First-principles data

crystal; symmetry; theory; result
NaTlNpCl5; C2/c; r2SCAN+rVV10; "shortest Na–Cl bond length 2.62 Å; shortest Np–Cl bond length 2.72 Å; shortest Tl–Cl bond length 3.11 Å"
Sr(BrO3)2·H2O; C2/c; HSE06; calculated E_gap 5.94 eV